With PBEsol (partly with r²SCAN force constants) + T-matrix and Boltzmann transport, we obtain for a sulfur dopant on an oxygen site in beta-Ga2O3 (C2/m, #12) (orientation-averaged, 1×10²⁰ cm⁻³ neutral defects on three-coordinate oxygen sites bonded to two octahedral gallium atoms) (remark: the same calculation in r2SCAN missed its lab check; probably a little high, from the phonon mesh) a relative lowering of the 300 K lattice thermal conductivity of 6.8 % and an excess thermal resistivity at 300 K of 4.3 m K/kW.
Calculations on a nitrogen dopant on an antimony site in AlSb (defect conc. 1E20/cm³, charge 0) with HSE06 (partly with r²SCAN force constants) + T-matrix and Boltzmann transport (remark: the same calculation in r2SCAN missed its lab check) yield a relative lowering of the 300 K lattice thermal conductivity of 60 % and an excess thermal resistivity at 300 K of 22 m K/kW.
Calculations on Fe on Si's site in 3C-SiC (F-43m) (charge +1, 1 unpaired electron, no free-carrier scattering, 1e20 defects/cm³) with r²SCAN + T-matrix and Boltzmann transport (remark: this method missed its lab check on dopants that give free carriers; the defect's scattering is probably a little low; leaves out scattering by the defect's spin or reorientation; may not be converged in the phonon mesh) yield a relative lowering of the 300 K lattice thermal conductivity of 46 % and an excess thermal resistivity at 300 K of 1.7 m K/kW.
Calculations on Si on Al's site in α-Al2O3 (R-3c) (charge +1, no free-carrier scattering, 1e20 defects/cm³, averaged over directions) with r²SCAN + T-matrix and Boltzmann transport (remark: this method missed its lab check on dopants that give free carriers; the defect's scattering is probably a little low) yield a relative lowering of the 300 K lattice thermal conductivity of 3.7 % and an excess thermal resistivity at 300 K of 0.98 m K/kW.